Simulation summary

r²SCAN predicts that orthorhombic GaSbO4 (gallium antimonate) (Cmmm) has a root-mean-square displacement of oxygen atoms along a at 298 K of 0.071 Å, a square root of the b-axis mean-square displacement of O at 298 K of 0.076 Å and a root-mean-square displacement of oxygen along the c axis at 298 K of 0.060 Å.
GGA-PBEsol predicts that EuTl3 (P63/mmc) has an electrical resistivity at 300 K of 36 micro-ohm cm.
r²SCAN predicts that tetragonal Ag2MnGeS4 (I-4) has a percent change in lattice parameter a per 1% change in volume of 0.31 and a percent c-axis strain at 1% volumetric strain of 0.38.
r2SCAN and r2SCAN+rVV10 gives orthorhombic In4AsP3 (Amm2) (remark: signs depend on the cell's orientation) a Pockels tensor component r42 (electronic part) of -3.66 pm/V, a Pockels tensor component r23 (electronic part) of -3.65 pm/V, a Pockels tensor component r51 (electronic part) of 3.62 pm/V, a Pockels tensor component r13 (electronic part) of 3.60 pm/V and a Pockels tensor component r33 (electronic part) of -0.09 pm/V.